1. Ga4Te2SeS in P3m1, -2.4% (0001) biaxial strain: PET-MAD-S 1.6+D3(BJ) (machine-learned potential) (remark: without LO-TO splitting) top zone-centre optical mode 321 1/cm
2. YSmO2F2 in R3m: SevenNet-0 (machine-learned potential) (remark: without LO-TO splitting) top zone-centre optical mode 444 1/cm